{"compound": "Ca₄Ir₀.₇₅Pd₀.₂₅O₆", "space_group": "R3̄c", "system": "statistically disordered mixed crystal", "method": "r2SCAN", "mean absolute spin magnetic moment within Ir atomic spheres [μ_B]": 0.46}
{"compound": "NiPt4", "space_group": "I4/m", "system": "(101) surface, ending in Ni over Pt and, on the other side, ending in Pt over Pt and Pt", "method": "r2SCAN", "average surface energy of the two slab faces [J m-2]": 1.95, "average of the principal surface stresses (mean of both faces, tension positive) [N/m]": 1.6}